dibarium silicide [P31m], Bi$_\text{Si}$ center (3-fold site), 1 in 9
functional: HSE06
calculated gap between filled and empty levels: 0.000 eV

NiCo$_{5}$Ir [I4mm]
functional: PBEsol
volume: 11.0 Å³/atom